Calculated properties

crystal, space group, case, theory, remark, result
amorphous Al3O3N with one added Mo atom, -, mean over cells' lowest sites, DFT-r2SCAN, not checked against measurements; a learned potential made the glass, transition level above valence band (+4/+2) 0.92 eV; transition level above valence band (+2/+1) 2.05 eV; transition level above valence band (+1/0) 2.74 eV
the reaction O2* → 2 O* on Ir(111) precovered with 3.1 acac per nm², -, "1.61 nm² cell, acac: acetylacetonate", harmonic transition-state theory on RPBE//rev-vdW-DF2, the layer has a lower arrangement that the search missed; counts from the reactant's rearranged layer; the search may have missed a lower arrangement of the layer; any barrier to entering the layer is left out, "log10 of the reaction probability per collision from the gas (300 °C, if the layer doesn't block it) -2.5"
neutral Si–O bond hydrolysis in Si(OH)3–OSi(OH)2F (SiO2 cluster model) in water, -, "3 further explicit waters, in pure water, associative path", ωB97M-V/SMD//B3LYP-D4, this method missed its lab check, electronic energy of the reactant complex relative to the separated reactants -66.1 kJ/mol; electronic energy of the first transition state relative to the separated reactants (Si-O forms) -24.8 kJ/mol; electronic energy of the first intermediate relative to the separated reactants (adduct) -27.0 kJ/mol; electronic energy of the second transition state relative to the separated reactants (H transfer) 6.5 kJ/mol; electronic energy of the second intermediate relative to the separated reactants (adduct) 5.3 kJ/mol; electronic energy of the third transition state relative to the separated reactants (Si-O breaks and H transfer) 9.9 kJ/mol
amorphous Ga-Zn oxide (Ga:Zn = 5:1), -, "Zn atom (bonded to 4 O at 1.92 to 2.04 Å), defect-free, quenched sample 7", HSE06 on r2SCAN geometries, such values missed their lab check; a learned potential made the glass, quadrupole coupling C_Q of ⁶⁷Zn -19.4 MHz
"O-modified TiN(100) (N → 2 O, 5.6 per nm²), initially bare", -, "recoil ejection of TiO from the surface, kick along the outward normal to the group TiO as a whole with ligands that it shared with its neighbours, which has 1 Ti-N, 3 Ti-O and 1 O-Ti bonds to the surface and whose Ti is outermost, 0.71 nm² cell at 0 K", DFT-r2SCAN, not checked against measurements, frozen-atom removal energy (to take neutral TiO far away with every atom frozen) 12.80 eV
gas-phase ligand-exchange reaction Ti(CH3)I3 + Al(CH3)3 → Ti(CH3)2I2 + Al(CH3)2I, -, -, transition-state theory with Eckart tunneling on ωB97M-V//ωB97X-D3(BJ), "not checked against measurements; a lower saddle may exist; overstated, as the saddle lies below the reactants", "log10 of the reaction probability per collision (100 °C, high-pressure limit) -5.3; log10 of the reaction probability per collision (200 °C, high-pressure limit) -5.4; log10 of the reaction probability per collision (300 °C, high-pressure limit) -5.4; log10 of the reaction probability per collision (400 °C, high-pressure limit) -5.4"
amorphous InGaZnO4 surface with 6.9 OH groups per nm², -, "band of the Ga-O stretch of O bonded to Ga and Mo (mixed with the Mo-O stretch of O bonded to Ga and Mo; one mode per cell) at the reacting site after the step O-H* + MoO2Cl2 → O-MoO2Cl* + HCl, 1.2 nm² cell", rev-vdW-DF2, "not checked against measurements; one small patch, and a learned potential made the glass; the product may have lower forms; less sure, as it couples to atoms that were held", "infrared intensity (per cell, field normal to the surface) 6.3 km/mol"
"lanthanum-doped Hf0.25Zr0.75O2 in the polar Pca2_1 phase, La on 12.5% of cation sites with compensating V_O on 3.12% of O sites", -, "stress-free, one quasi-random Zr21Hf7La4O62 cell", r2SCAN+rVV10, the polar phase is strongly distorted, mean Born effective charge of La 4.25 e; mean Born effective charge of Zr 5.33 e; mean Born effective charge of Hf 5.22 e; mean Born effective charge of O -2.67 e
near-interface V_Ge in a SiO2/Si0.5Ge0.5(001) stack (Si0.5Ge0.5 strained to the Si lattice), -, "6.2 Å into the Si0.5Ge0.5 from interface 2, at a site bonded to 2 Ge + 2 Si, Fermi level at the VBM of Si0.5Ge0.5, against Ge", DFT-r2SCAN, one site in one model; a nearby site is lower; a lower state of another sort isn't counted; not checked against measurements, formation energy (charge -3) 4.42 eV
SiHCl3* → SiCl3* + H* on Si-terminated Mo3Si(110) with 8.9 Si/nm² preadsorbed, -, 1.35 nm² cell, optB88-vdW//rev-vdW-DF2, the same calculation in rev-vdW-DF2 missed its lab check on clean surfaces' barriers, activation barrier from the adsorbed reactant 0.50 eV; energy of the transition state relative to the gas-phase reactant -0.10 eV
TiC, Fm-3m, "F at a vacancy trap on the Ti sublattice, F next to 5 Ti and 2 C, host C displaced off the lattice sites", DFT-r2SCAN, "not checked against measurements; the lone vacancy reconstructs, with host C displaced off the lattice sites", "binding energy of interstitial F to the vacancy (positive if they attract, without zero-point energy) 3.91 eV; binding energy of interstitial F to the vacancy (positive if they attract, with zero-point energy) 3.90 eV"
gaseous SiMe3Cl, -, name: chlorotrimethylsilane, binary-encounter-Bethe (BEB) theory on G0W0 levels//ωB97X-D3(BJ), this method missed its lab check, peak total electron-impact ionization cross section 16.3 Å²
pristine palladium (111) substrate, -, "C atom (bonded to O and Mo, and to Pd of the surface; one of 2 alike) of intact adsorbed Mo(CO)6, coverage 0.95 per nm²", RPBE ΔSCF on r2SCAN+rVV10 geometries, "not checked against measurements; at best metastable, as a reacted form is lower", "core-level C 1s binding-energy shift (relative to C bonded to O and Mo in gaseous hexacarbonylmolybdenum, after adding the adsorbate-free surface's work function) -2.38 eV"
polar orthorhombic (Pca21) HfO2 with La on 6.25% of the cation sites and Nb on 6.25% of the cation sites, -, "(001) film at +2% biaxial strain, one quasi-random Hf28La2Nb2O64 cell, uniform polarization reversal with oxygen crossing the cation planes, through Pbcm", DFT-PBEsol, not checked against measurements, "switching barrier 163.1 meV per formula unit; energy of the reversed state relative to the start, with the dopants left in place 1.4 meV per formula unit; spontaneous polarization (half the charge switched along c) 72.2 μC/cm²"
alpha-quartz SiO2, P3221, "complex of an oxygen self-interstitial and a hafnium atom occupying a silicon lattice site, charge +2, spin 1, about C1 symmetry, nucleus: O with 1 O at 1.22 Å, part of the defect and with the most spin", DD-PBE0 on HSE06 geometries, -, isotropic ¹⁷O hyperfine coupling a -57.1 MHz; axial ¹⁷O hyperfine coupling b (A∥ = a + 2b) 58.8 MHz; quadrupole coupling eQVzz/h of ¹⁷O -7.50 MHz; net spin on the atom (in its Voronoi cell) 1.217 electrons
reaction Mo(CH2CHCH2)Cp(CO)2* → Mo(cyclo[CCHCHCHCH])(CH2CHCH2)(CO)2* + H* on Mo(321) precovered with 1.8 (Cp) per nm², -, 1.67 nm² cell, harmonic transition-state theory on r2SCAN+rVV10//rev-vdW-DF2, "the same calculation in rev-vdW-DF2 missed its lab check on clean surfaces' barriers; may be too fast, as any rise to the separated fragments isn't counted", "log10 of the reaction probability per collision from the gas (300 °C, if the layer doesn't block it) 0.0"
"Si-O scission of Si(CH2OH)(OH)2-OSiH3 by H2O in pure water, modelling a low-k film or a silane-derived monolayer", -, "3 further explicit waters, in pure water, associative path", PBE0-D3(BJ)/SMD//B3LYP-D4, this method missed its lab check; the change with temperature is unreliable, "log10 of the Eyring rate per bond in s⁻¹ (80 °C, in pure water) 0.3; log10 of the Eyring rate per bond in s⁻¹ (160 °C, in pure water) 0.7"
wurtzite BeO, P63mc, "F on O's site next to F on O's site, charge 0, atom: Be with 1 F at 1.53 Å, 2 O at 1.63 to 1.68 Å and 1 Be at 2.16 Å, 1.4 Å from the defect", r2SCAN ΔSCF, "such values missed their lab check, which had only other elements; functionals differ on Be's initial-state shifts", initial-state part of the Be 1s shift (relative to the perfect crystal) -0.19 eV; final-state (screening) part of the Be 1s shift (relative to the perfect crystal) -0.77 eV
3C-SiC, F-43m, "manganese atom occupying a silicon lattice site, 3C polytype, charge 0, spin 3/2, about Cs symmetry, nucleus: Si with 4 C at 1.88 to 1.89 Å, 3.09 Å from the atom with the most spin, mean of 2 alike, the higher in isotropic coupling's size of 2 such", PBEsol on HSE06 geometries, the isotropic part lacks core polarization, isotropic ²⁹Si hyperfine coupling a -10.7 MHz; axial ²⁹Si hyperfine coupling b (A∥ = a + 2b) -0.83 MHz
dissociation of Ru(CH2C(CH)CH2)(CO)3* into Ru(CO)3* and CH2C(CH)CH2* on Al/Ru-terminated RuAl(110), -, -, harmonic transition-state theory on rev-vdW-DF2, "this method missed its lab check on barriers; a ligand is bound by another atom than usual; the barrier may be far too high, as the path may not begin at the reactant's lowest pose", log10 of the forward rate constant in s⁻¹ (200 °C) 5.6; log10 of the forward rate constant in s⁻¹ (300 °C) 6.9; log10 of the forward rate constant in s⁻¹ (400 °C) 7.9
BAs, F-43m, "cadmium on the boron sublattice at the B-core 90° Shockley partial dislocation, Burgers vector 1/6⟨112⟩, line along ⟨110⟩, glide plane (111), core structure: glide set, with the double-period reconstruction, one defect per 13.5 Å of line", HSE06 on r2SCAN geometries, the same calculation in r2SCAN missed its lab check in Si, "binding energy to the dislocation (positive if they attract, Fermi level at mid-gap, charge 0 at the core and -1 in the bulk) 1.24 eV; binding energy to the dislocation (positive if they attract, charge +1) 2.46 eV; binding energy to the dislocation (positive if they attract, charge 0) 1.91 eV"
antipolar orthorhombic (Pbca) Hf0.25Zr0.75O2 with Ga on 6.25% of the cation sites and compensating vacancies on 1.56% of the O sites, -, "stress-free, one quasi-random Zr23Hf7Ga2O63 cell", r2SCAN+rVV10, not checked against measurements, shortest edge of the pseudocubic cell 5.014 Å; middle edge of the pseudocubic cell 5.075 Å; longest edge of the pseudocubic cell 5.229 Å
HfZrO4, Pc, "vacancy of O next to a vacancy of Zr, on the O site with 1 Hf + 2 Zr neighbours at a mean 2.11 Å, net spin 0 μB at charge -2 and 1 μB at charge -3", HSE06 + one-dimensional multiphonon theory, "such values missed their lab check badly, and real capture can be far faster", direct multiphonon capture cross-section at 300 K (electron capture at charge -2) 3.8e-19 cm²; direct multiphonon capture cross-section at 150 K (electron capture at charge -2) 1.8e-20 cm²; direct multiphonon capture cross-section at 450 K (electron capture at charge -2) 1.6e-18 cm²; direct multiphonon capture coefficient at 300 K (electron capture at charge -2) 3.3e-12 cm³/s; activation energy of the capture cross-section near 300 K (electron capture at charge -2) 0.10 eV
monoclinic HfO2(001) on amorphous SiO2, -, O atom (bonded to 1 Si at 1.60 Å and 2 Hf at 2.24 to 2.27 Å; 3.6 Å from the defect's centre; at the interface) at interstitial H (charge +1; 3.3 Å into the amorphous SiO2 from the interface) in a stack, PBEsol ΔSCF on HSE06 geometries, atoms' shifts narrowly missed their lab check; one small model of the interface, core-level O 1s binding-energy shift (relative to the mean line inside the monoclinic HfO2 without the defect) 1.74 eV; initial-state part of the O 1s shift (relative to the mean line inside the monoclinic HfO2 without the defect) 0.96 eV; final-state (screening) part of the O 1s shift (relative to the mean line inside the monoclinic HfO2 without the defect) 0.78 eV
M-phase (P21/c) Hf0.5Zr0.5O2 (-111) film with 6 layers of metal ions and vacuum on both sides, -, "Hf and Zr in alternate planes, bare, doped with 1 Ba for Hf and 1 O vacancy per 44 Å² cell, dopants in the second cation layer", LDA on r2SCAN+rVV10 geometries, the same calculation in r2SCAN+rVV10 missed its lab check, segregation energy from the film's middle (negative if favorable) -0.387 eV per Ba
wurtzite GaN, P63mc, "Fe on Ga's site next to Sc on Ga's site, charge 0, spin 5/2, about C1 symmetry, nucleus: Ga with 4 N at 1.93 to 1.96 Å, 3.21 Å from the atom with the most spin", PBEsol on HSE06 geometries, the isotropic part lacks core polarization, isotropic ⁶⁹Ga hyperfine coupling a 10.8 MHz; axial ⁶⁹Ga hyperfine coupling b (A∥ = a + 2b) 1.35 MHz
(10-10) facet of LaCl3, -, "reaction La* + 3 Cl* + H(Me2amd)(g) → La vacancy + LaCl2(Me2amd)(g) + HCl(g) (Me2amd = N,N'-dimethylacetamidinate) at a top La atom (originally bonded to 8 Cl), 1.96 nm² cell", r2SCAN+rVV10, this method missed its lab check on which materials etch, overall reaction energy per atom removed 5.09 eV
reaction MoH2Cp2* → MoH2(cyclo[CCHCHCHCH])(Cp)* + H* on Si-terminated tetragonal MoSi2(112) precovered with 6.1 Cl per nm², -, 1.65 nm² cell, rev-vdW-DF2, "this method missed its lab check on clean surfaces' barriers; the surface itself rearranges; the layer rearranges into a higher form than its reference, and a lower one may exist; the search may have missed a lower arrangement of the layer; may include a further rebuilding of the surface", energy of the transition state relative to the gas-phase reactant 0.94 eV
Cl at the Σ5 (310)[001] symmetric tilt grain boundary in bcc W, -, "substituting for W, 1.26 solute atoms per nm²", LAK + Landauer transport, the same calculation in r2SCAN missed its lab check on pure metals' clean boundaries; may not be converged, specific resistance added to the clean boundary's 0.4 fΩ m²; specific resistance 1.69 fΩ m²; mean electron reflection probability 56.3 %; Landauer conductance per area 0.3341 ×10¹⁵ S/m²
theta-Al2O3, C2/m, "vacancy of O next to interstitial H, charge 0, spin 1/2, on the O site with 3 Al at a mean 1.79 Å, about Cs symmetry, nucleus: Al with 3 O at 1.76 to 1.80 Å and 1 H at 1.93 Å, with the most spin, mean of 2 alike", DD-PBE0 on HSE06 geometries, this charge is never the stable one, quadrupole coupling eQVzz/h of ²⁷Al 14.3 MHz; net spin on the atom (in its Voronoi cell) 0.243 electrons
"In-Ga-Zn oxide (amorphous, 2:3:1 metal atomic ratio)", -, "Zn atom (bonded to 3 O and 1 H; to 4 O without the defect; 1.69 Å from the defect) at interstitial H (charge -1; as H on metal; nearest metals Ga at 1.7 Å, Zn at 1.7 Å, Ga at 2.5 Å, In at 3.5 Å and In at 3.6 Å)", LAK on r2SCAN geometries, such values missed their lab check; a learned potential made the glass; usually not the lowest form at this charge; includes a lasting rearrangement of the glass, quadrupole coupling C_Q of ⁶⁷Zn -17.0 MHz
amorphous Ta2O5 with a surface OH density of 4.7 nm⁻², -, "Cl atom (bonded to Hf, and to Ta of the surface) of intact adsorbed HfCl4, coverage 0.79 per nm²", r2SCAN+rVV10, "one small patch, and a learned potential made the glass; the surface is metastable, as it has a lower form", bond length Cl-Hf 2.56 Å; bond length Cl-Ta (to the surface) 2.62 Å; height above the adsorbate-free surface's top heavy atom -0.8 Å